Calculated properties

ordered Cd0.625Hg0.375Te (P-4), neutral Cd vacancy defect (site 2 of 4), 32-atom supercell by GGA-PBEsol -> computed max. energy gap near EF 0.234 eV, computed HOMO-LUMO gap 0.000 eV
(100)-oriented GaAu2MgBa surface (I-4m2), 6.6 Å thin film by HSE -> computed energy gap 0.00 eV
PdIrHfSc (F-43m), neutral Hf antisite on the Pd site, 32 atoms per supercell, pure elements as reference by r²SCAN -> formation energy 2.87 eV
A15 trichromium silicide, Na at the Cr position, 1 out of 24 by r2SCAN-L (remark: doubtful: it includes the strain energy of another functional's geometry) -> substitution energy 4.18 eV
Ti7Rh (Immm) by MACE-MPA-0 (machine-learned potential) -> G_Hill 43.14 GPa, Hill-averaged Young's modulus 117.1 GPa, Poisson's ratio (Voigt–Reuss–Hill average) 0.357, aggregate compressional wave velocity VP 5.930 km s⁻¹, transverse elastic wave velocity in the polycrystal 2.794 km s⁻¹, Debye temperature from elastic constants 368.1 K
BiIrSc2O8 (Cmmm), neutral O vacancy defect (next to 1 Bi, 1 Ir and 1 Sc), 24 atoms per supercell, pure elements as reference by SevenNet-l3i5 (machine-learned potential) (remark: not the ground state) -> formation energy 2.00 eV
Ba3Mg3In2Ga (P-62m) by HSE -> cell volume per atom 32.9 Å3/atom
AlGa2Zr (I-4m2) by MACE-MPA-0 (machine-learned potential) -> C44 67.04 GPa, Poisson's ratio (Voigt–Reuss–Hill average) 0.188, aggregate compressional wave velocity VP 5.665 km s⁻¹, transverse elastic wave velocity in the polycrystal 3.512 km s⁻¹, Debye temperature from elastic constants 446.7 K
Ir4Fe2Cr3 (Immm) by r2SCAN+rVV10 (remark: not the ground state; doubtful) -> cell volume per atom 13.2 Å3/atom
YZn2Al2 (I4/mmm), In substituting for Al, 10% In by GGA-PBEsol -> density of states within about 0.4 eV of the Fermi energy 0.276 states/eV per atom
(001)-oriented MoYN3 surface (C2/c), 8.6 Å thin film by r²SCAN -> computed lowest direct bandgap 1.670 eV
(100)-oriented Ga3CuBa surface (I4mm), 4.4 Å thin film by r2SCAN+D3(BJ)-ATM -> work function 3.31 eV